{"compound": "α-Al2O3", "system": "carbon–copper defect pair (C_O–Cu_i), net charge +1, spin quantum number 1, approx. C1 local symmetry", "method": "DD-PBE0 on HSE06 geometries", "net spin on all the Al atoms [electrons]": 0.14, "net spin on all the C atoms [electrons]": 0.91, "net spin on all the Cu atoms [electrons]": 0.57, "net spin on all the O atoms [electrons]": 0.39}
{"compound": "wurtzite AlN", "space_group": "P63mc", "system": "Os on Al's site, charge -1, spin 1, about C3v symmetry", "method": "HSE06 hybrid DFT", "net spin on all the Al atoms [electrons]": 0.20, "net spin on all the N atoms [electrons]": 0.46, "net spin on all the Os atoms [electrons]": 1.34}
{"compound": "cubic diamond (C)", "system": "aluminum–boron defect pair (Al_C–B_C), S = 1/2 center, net charge -1, symmetry ~C3v", "method": "HSE06 hybrid DFT", "net spin on all the Al atoms [electrons]": 0.17, "net spin on all the B atoms [electrons]": 0.46, "net spin on all the C atoms [electrons]": 0.37}
{"compound": "hexagonal La2O3", "system": "aluminum–hydrogen defect pair (Al_La–H_i), charge state 0, total spin 1/2, approximate point group C1", "method": "r²SCAN on HSE06 geometries", "remark": "this charge is never the stable one; the cell is far too small for this state", "net spin on all the Al atoms [electrons]": 0.00, "net spin on all the H atoms [electrons]": 0.00, "net spin on all the La atoms [electrons]": 0.57, "net spin on all the O atoms [electrons]": 0.43}
{"compound": "MgO", "system": "aluminum–boron defect pair (Al_Mg–B_Mg), q = +1, S = 1/2, approximate Cs symmetry", "method": "PBEsol on HSE06 geometries", "net spin on all the Al atoms [electrons]": 0.00, "net spin on all the B atoms [electrons]": 0.54, "net spin on all the Mg atoms [electrons]": 0.14, "net spin on all the O atoms [electrons]": 0.32}
{"compound": "cubic In2O3", "system": "aluminum–magnesium defect pair (Al_In–Mg_In), S = 1/2 center of charge 0 and roughly C1 symmetry, on one In site coordinated by 6 O at 2.18 Å on average and another by 6 O at 2.19 Å on average", "method": "HSE06 hybrid DFT", "remark": "a lower, rearranged state exists", "net spin on all the Al atoms [electrons]": -0.01, "net spin on all the In atoms [electrons]": -0.01, "net spin on all the Mg atoms [electrons]": 0.00, "net spin on all the O atoms [electrons]": 1.03}
{"compound": "ferroelectric orthorhombic HfO2", "system": "aluminum–hydrogen defect pair (Al_Hf–H_i), charge state -1, total spin 1/2, approximate point group C1", "method": "PBEsol on HSE06 geometries", "remark": "this charge is never the stable one; the electron may be partly the host's own", "net spin on all the Al atoms [electrons]": 0.00, "net spin on all the H atoms [electrons]": 0.01, "net spin on all the Hf atoms [electrons]": 0.63, "net spin on all the O atoms [electrons]": 0.36}
{"compound": "cubic Y2O3", "space_group": "Ia-3, no. 206", "system": "aluminum–nitrogen defect pair (Al_Y–N_O), charge state +2, total spin 1/2, Y site with CN = 6 (avg. Y–O 2.28 Å), point group ≈ C1", "method": "PBEsol on HSE06 geometries", "net spin on all the Al atoms [electrons]": 0.00, "net spin on all the N atoms [electrons]": 0.70, "net spin on all the O atoms [electrons]": 0.28, "net spin on all the Y atoms [electrons]": 0.01}
{"compound": "HfZrO4", "space_group": "Pc, no. 7", "system": "aluminum–hydrogen defect pair (Al_Hf–H_i), polar orthorhombic phase, alternating Hf/Zr (001) layers, charge state +1, S = 1/2, approximately C1 symmetry", "method": "r²SCAN on HSE06 geometries", "remark": "a lower, rearranged state exists", "net spin on all the Al atoms [electrons]": -0.01, "net spin on all the H atoms [electrons]": 0.01, "net spin on all the Hf atoms [electrons]": -0.02, "net spin on all the O atoms [electrons]": 1.03, "net spin on all the Zr atoms [electrons]": -0.01}
{"compound": "hexagonal BN", "system": "aluminum–boron defect pair (Al_B–B_N), expt. lattice, Q = +3, spin state S = 1/2, point symmetry ≈ Cs", "method": "PBEsol on HSE06 geometries", "net spin on all the Al atoms [electrons]": 0.11, "net spin on all the B atoms [electrons]": 0.65, "net spin on all the N atoms [electrons]": 0.24}